Simulation summary

[transition-state theory on ωB97M-V//r2SCAN+rVV10 with a CCSD(T) cluster correction] α-quartz SiO2(0001) with 9.7 Q2 silanols (OH groups) per nm², etch step (*O)2Si(OH)2 + HF(g) + NH3(g) → (*O)SiF(OH)2 + *OH + NH3(g) (HF breaking the Si-O back bond, with NH3 as the proton's relay), 1.44 nm² supercell (remark: r2SCAN+rVV10 missed its lab check on barriers; a lower path may exist; the products lie above the transition state): lg(k/s⁻¹) at 25 °C, reactant already adsorbed = -14.1, lg(k/s⁻¹) at 250 °C, reactant already adsorbed = -2.6, lg(k/s⁻¹) at 600 °C, reactant already adsorbed = 3.5